First-principles data

compound & space group & case & method & remark & result \\
\hline
pyridine adsorbed on a free monolayer of MoS2, with one top S in 16 missing & - & coverage 0.72 per nm², intact & r2SCAN+rVV10 & not checked against measurements & energy of adsorption, negative when adsorption is favorable -0.47 eV \\
CH2CHCH adsorbed on Ni-terminated δ-Ni2Si(100) (axes b < a < c) & - & - & r2SCAN+rVV10//rev-vdW-DF2 & the same calculation in rev-vdW-DF2 missed its lab check & energy of formation from CH$_4$(g) and H$_2$(g) 3.05 eV \\
gas-phase dissociation SnF4(OH2)⁺ (in loosely held pieces) → SnF3(OH2)⁺ + F & - & - & ωB97M-V//ωB97X-D3(BJ) & not checked against measurements; DFT may falsely share the charge between the ion's pieces & ΔE of dissociation at 0 K 0.98 eV \\
bare (110) face of tungsten & - & reaction Hf(NEtMe)4 → C12H31HfN4* + H* (by C-H scission; Hf(NEtMe)4 = tetrakis(ethylmethylamido)hafnium) at a full inhibitor layer of butanal (bound by butanal → C4H7O* + ½ H2; 4.0 per nm²), less one molecule per cell,, 1.48 nm² cell, gas at 10 Pa & transition-state theory on rev-vdW-DF2//r2SCAN+rVV10 & not checked against measurements; a product has no bond to the surface, and might desorb; with estimated vibrations & decadic logarithm of the reverse reaction rate constant, k in s⁻¹, at 250 °C 7.5 \\
amorphous SiO$_2$ film surface with an areal OH density of 4.1/nm² & - & tris(dimethylamino)silane adsorbed, 1.45 nm² cell & r2SCAN+rVV10 & not checked against measurements; one patch of a glass that a learned potential made; the slab has a lower form & E$_{ads}$ of the molecule (negative = bound) -1.26 eV \\
amorphous indium gallium zinc oxide with an atomic ratio of In:Ga:Zn = 4:1:1 & - & O atom (bonded to 2 In and 1 Ga; 3.14 Å from the defect) at interstitial H (charge +1; as a hydroxyl; nearest metals In at 2.4 Å, In at 2.8 Å, In at 2.8 Å, In at 2.9 Å and Ga at 3.0 Å) & HSE06 on r2SCAN geometries & such values missed their lab check; a learned potential made the glass & ¹⁷O quadrupolar coupling constant C_Q 5.49 MHz \\
polar orthorhombic (Pca21) ZrO2 with Gd on 6.25% of the cation sites and compensating vacancies on 1.56% of the O sites & - & (001) film at -3% biaxial strain, one quasi-random Zr30Gd2O63 cell, lowest unconstrained path found for polarization reversal in 32 formula units & r²SCAN & not checked against measurements; the path passes a structure below both polar states & energy barrier to polarisation reversal, ΔE$_b$ 21.9 meV per formula unit \\
bulk GaAs (F-43m) in which 3.12% of the gallium sites are occupied by tin (impurity density 6.9×10²⁰ cm⁻³) & - & periodic array of neutral dopants, at the undoped r2SCAN lattice, no spin-orbit coupling & TASK on r2SCAN geometries & not checked against measurements; the sampled k-points may miss some valleys & Fermi level relative to the conduction band minimum of the undoped host at the same electron concentration with a jellium background 0.654 eV \\
gas-phase dissociation AlMe2(CF3) → AlMe(CF3) + CH3 & - & - & B2GP-PLYP-D3(BJ)//ωB97X-D3(BJ) & not checked against measurements & bond dissociation energy at 0 K 3.49 eV \\
one Bi atom on suspended single-layer 1T-PtSe$_2$ with a closest-spaced pair of V_Se, one per face & - & - & r2SCAN+rVV10 & not checked against measurements; leaving the opening costs more & penetration barrier through the sheet from the landing site 1.83 eV \\
gaseous Zn(tBu)2 & - & name: bis(tert-butyl)zinc & r2SCAN-D4//ωB97X-D3(BJ) & not checked against measurements & adiabatic ionisation energy 6.93 eV \\
oxygen-deficient tetragonal HfO$_2$ (P42/nmc), 4.69% of O sites vacant with no charge compensation & - & stress-free, Hf32O61 cell & PBEsol & not checked against measurements & smallest pseudocubic lattice constant 5.035 angstrom; intermediate pseudocubic lattice constant 5.037 angstrom; max(a$_{pc}$, b$_{pc}$, c$_{pc}$) 5.155 angstrom \\
shorted thin-film capacitor of wurtzite-structured Al$_{0.67}$Sc$_{0.33}$N(0001) with N-terminated NbN(111) as top and bottom electrodes & - & 8 cation planes thick, ordered alloy with zigzag chains of the rarer cation, rock-salt NbN strained to fit the film, abrupt single-domain model & r2SCAN+rVV10 & the same calculation in HSE06 missed its lab check; the electrode is strained by up to 5.0%; an electrode reconstructed & electron Schottky barrier height with polarization pointing away from the interface 1.63 eV; electron Schottky barrier height with polarization pointing toward the interface 1.53 eV; φ$_{Bp}$ at the interface where P points from the electrode into the film 1.70 eV; p-type SBH (polarization into the interface) 1.81 eV \\
aqueous conversion of [Al(C6H6O7)(H2O)3]⁺ (octahedral, singlet, ligand bound by 1 alcohol OH and 2 carboxyl O, protonated at carboxyl O and coordinated alcohol O) to [Al(C6H6O7)(H2O)4]⁺ (octahedral, singlet, ligand bound by 1 alcohol O and 1 carboxyl O, protonated at carboxyl O ×2) & - & balanced by liquid water; ligand, in any protonation state: citrate & ωB97M-V/SMD//B3LYP-D4 with no outer waters & not checked against measurements & ΔG°(25 °C) 21.1 kJ/mol \\
bare Ru(0001) & - & reaction [C5H9O2]* + HfCp(NMe2)3 → NMe2* + [C5H9O2]Hf(C5H5)(NMe2)2* (HfCp(NMe2)3 = (cyclopentadienyl)tris(dimethylamido)hafnium) at a full inhibitor layer of pivalic acid (bound by tBuCOOH → C5H9O2* + ½ H2; 3.8 per nm²), less one molecule per cell,, 1.57 nm² cell, gas at 10 Pa & transition-state theory on rev-vdW-DF2//r2SCAN+rVV10 & not checked against measurements; from a constrained structure, not a true saddle; with estimated vibrations & decadic logarithm of the rate coefficient in s⁻¹ for reaction out of the adsorbed state at 250 °C -16.8 \\
SbH$_2$(NCO)⁻(g) → SbH(NCO)⁻(g) + H(g) & - & - & ωB97M-V//ωB97X-D3(BJ) & not checked against measurements & ΔE of dissociation at 0 K 1.75 eV \\
one copper atom on free-standing monolayer 1H-WS$_2$ with oxygen in place of one sulfur of the upper face & - & where it lands from above & r2SCAN+rVV10 & this method missed its lab check & height above the mid-plane of the sheet 2.70 angstrom \\
Er-substituted m-phase HfO$_2$ (P21/c) with an Er cation fraction of 12.5% and a compensating O-vacancy fraction of 3.12% & - & stress-free, one quasi-random Hf28Er4O62 cell & r2SCAN+rVV10 & - & mean Born dynamical charge of Er 3.87 e; mean Born dynamical charge of Hf 5.07 e; mean Born dynamical charge of O -2.54 e \\
[PbF$_2$(OH)]⁻(aq) & - & trigonal pyramidal, singlet & B3LYP-D4/C-PCM with no outer waters & - & minimum bond length r$_{min}$(Pb–F) 2.240 angstrom; max. Pb-F bond distance 2.249 angstrom; Pb–O(hydroxide) bond distance 2.263 angstrom \\
amorphous indium gallium zinc oxide with an atomic ratio of In:Ga:Zn = 3:1:1 & - & O atom (bonded to 4 In; 2.76 Å from the defect) at interstitial H (charge -1; as a hydroxyl; nearest metals In at 2.5 Å, In at 2.6 Å, In at 2.7 Å, Zn at 2.8 Å and In at 2.8 Å) & HSE06 on r2SCAN geometries & such values missed their lab check; a learned potential made the glass; metals trap two of the electrons, and in HSE06 such forms are almost never as stable as charge +1; includes a lasting rearrangement of the glass & ¹⁷O quadrupolar coupling constant C_Q 2.15 MHz \\
isolated Ga atom on defective free-standing ML 1H-NbS$_2$ (one V_S, upper S sublayer) & - & - & r2SCAN+rVV10 on rev-vdW-DF2 geometries & this method missed its lab check; noisy, as this method makes the sheet falsely magnetic; a site away from the opening is lower & depth of the deepest binding site below the free-atom energy (positive if bound) 3.08 eV; energy of the lowest-energy site referenced to the adatom on the pristine sheet 0.14 eV \\
am-HfO$_2$ with a surface OH concentration of 6.7 per nm² & - & surface Hf atom (bonded to 6 O, and to I of the adsorbate; 3.2 Å below the adsorbate-free surface's top heavy atom) beside reacted HI (split into I (on Hf) and H (on O)), coverage 0.84 per nm² & r2SCAN+rVV10 & one small patch, and a learned potential made the glass; other products may be lower & distance from Hf to its nearest bonded O neighbour 2.02 angstrom; longest Hf–O bond 2.33 angstrom; d(Hf–I_ads) 3.10 angstrom \\
amorphous Al$_2$O$_3$ film surface with an areal OH density of 7.2/nm² & - & reaction O-H* + MoF6 → O-MoF5* + HF at a full inhibitor layer of acetic acid (bound by AcOH + OH* → C2H3O2* + H2O; 5.4 per nm²), 1.11 nm² cell & rev-vdW-DF2//r2SCAN+rVV10 & not checked against measurements; from a constrained structure, not a true saddle; its electronic state is in doubt; one patch of a glass that a learned potential made; the constraint may raise the top; the reference layer relaxed to a lower form; the slab has a lower form; the true top may be higher & E$_{TS}$ relative to the separated reactants 2.60 eV; surface reaction barrier starting from the adsorbed state 2.85 eV; transition-state destabilization by the inhibitor (positive if raised), inhibited minus uninhibited surface at their respective best sites 3.44 eV \\
rhombohedral BaTiO3 & R3m & interstitial Al & r2SCAN with HSE06 band edges & a lower state may be missing; such peaks were too low in GaN & photoluminescence peak energy for radiative recombination of a valence-band hole with the defect in charge state +2 2.54 eV \\
gas-phase ion-pair formation e⁻ + SiMe2(NC4H8) → SiMe2⁻ + NC4H8⁺ (rearranged) + e⁻ & - & ligand: pyrrolidino & PBE0-D3(BJ)//ωB97X-D3(BJ) & not checked against measurements & thermodynamic threshold (T = 0 K) 7.68 eV \\
initially bare anatase TiO2(101), after replacing 2.6 O per nm² by S & - & reaction O(surface) + 1/2 S2(g) → S(surface) + 1/2 O2(g), 1.16 nm² cell & rev-vdW-DF2//r2SCAN+rVV10 & not checked against measurements & mean energy change of the reaction on going from zero to this coverage 1.87 eV \\
Ru(EtCp)2 adsorbed on bare TiN(100) & - & coverage 0.86 per nm², intact & r2SCAN+rVV10 & this method missed its lab check & energy of adsorption, negative when adsorption is favorable -1.08 eV \\
GeH(GeH$_3$)$_2$-GeH$_3$ + HO$_2$⁻ reaction (aqueous Ge-Ge oxidation, cluster model of Ge) & - & 3 further explicit waters, etchant at 1 mol/L, one-step oxidation & PBE0-D3(BJ)/SMD//B3LYP-D4 & this method missed its lab check & G(reactant complex) − G(separated reactants) at 25 °C 15.7 kJ/mol; Gibbs energy of the transition state relative to the separated reactants (2 Ge-O bonds form, Ge-Ge breaks and O-O breaks, 25 °C) 109.8 kJ/mol; Gibbs free energy of the product complex relative to the separated reactants at 25 °C -303.8 kJ/mol \\
isolated neutral N–Rb diatomic system & - & lowest electronic state found, classical scattering by the repulsive part of the potential, by centre-of-mass energy & scalar-relativistic MP2 & not checked against measurements & σ$_m$ at 100 eV 2.58 Å²; σ$_m$ at 300 eV 1.52 Å²; σ$_m$ at 1000 eV 0.703 Å²; σ$_m$ at 3000 eV 0.307 Å² \\
reduced-density amorphous InGaZnO$_4$ (ρ = 5.53 g cm⁻³) & - & O atom (bonded to 1 In and 2 Ga; 2.66 Å from the defect) at an O vacancy (charge +2; the missing O was bonded to 2 Ga and 2 Zn; nearest metals Zn at 2.1 Å, Ga at 2.3 Å, Ga at 2.4 Å, Zn at 2.4 Å and Ga at 2.9 Å) & r²SCAN & such values missed their lab check; a learned potential made the glass & ¹⁷O quadrupolar coupling constant C_Q 4.92 MHz; asymmetry parameter of the nuclear quadrupole interaction 0.82 \\
anatase polymorph of TiO$_2$ with substitution of 2 Ti by Ga and 2 O by Cl in every 8 formula units & - & lowest arrangement found, stress-free, space group P21, the ideal anatase cell's axes a ≤ b & r2SCAN+rVV10 & not checked against measurements; the anatase cell is probably only metastable; includes local shifts around the defects & average polar shift of Ti in the a direction 0.002 angstrom; mean Ti polar displacement ⟨u$_b$⟩ 0.002 angstrom; average polar displacement of Ti along c 0.000 angstrom; ionic polarisation (point-charge model, formal valences) 7.3 μC/cm2 \\
GaN (gallium(III) nitride) & P6$_3$mc, #186 & ordered alloy formed by replacing 1 out of every 6 Ga atoms with Al, wurtzite structure, neutral Ga5AlN6 cell of symmetry P31m, in tension along [0001], other stresses relaxed & HSE06 on r2SCAN geometries & on a coarse k-mesh that may miss the band edges & E$_{LUMO}$ − E$_{HOMO}$ at the r²SCAN σ$_{max}$ (0 in case of carrier doping by the impurity) 2.01 eV \\